Simulation summary

At the PBEsol on r2SCAN+rVV10 geometries level, a shorted capacitor of polar (Pca21) Hf0.5Zr0.5O2 (001) between W(110) electrodes (8 cation planes thick, ordered alloy, bcc W strained to fit the film, abrupt single-domain model, polarization counted from cubic fluorite, with Nb in place of all the outermost cations and 1/2 O added for each outermost cation at its top interface) (remark: not checked against measurements; such voltages were far off in lab checks, mostly with the wrong sign) shows a built-in bias V<sub>bi</sub> (TE minus BE electron barrier, D = 0) of -0.07 V.